Simulation summary

RhB (rhodium monoboride) in P6₃/mmc, hexagonal was studied in DFT-r2SCAN, where its interband part of Im ε(ω) at a photon energy of 3 eV equals 21 and its interband part of Im ε(ω) at a photon energy of 5 eV equals 10.